crystal, space group, system, theory, remark, substitutional energy [eV]
SiPCl, "P1, #1", "Br-for-Cl substitution, sublattice concentration 1/10", revPBE+D3(BJ), doubtful: it includes the strain energy of another functional's geometry, 0.32
ordered In0.6Al0.4P0.4As0.6, "Cm, #8", "Ge-for-In substitution (next to 1 As and 3 P), sublattice concentration 1/9", PET-OMat-S+D3(BJ) (machine-learned potential), -, 0.80